CH3CHCH2(ads) → CH3CHCH(ads) + H(ads) on Al-terminated θ-phase CuAl2(001); optB88-vdW//rev-vdW-DF2 (remark: the same calculation in rev-vdW-DF2 missed its lab check); intrinsic activation energy of the surface step, from the adsorbed reactant 1.40 eV; TS energy vs. gas-phase reactant 0.25 eV
amorphous oxide with a metal composition of In:Ga:Zn = 3:1:1, In atom (bonded to 5 O at 2.09 to 2.21 Å), defect-free quenched configuration #1; r²SCAN with semicore states (remark: such values missed their lab check, which had only other elements; a learned potential made the glass); C_Q (e²qQ/h) of ¹¹⁵In -99 MHz